formula, symmetry, theory, Θ_D (elastic) [K]
InAl2AsSb2, Cm, PET-OMat-S (machine-learned potential), 257.4
NiAs-type PtSn, P63/mmc, DFT (PBEsol), 236.1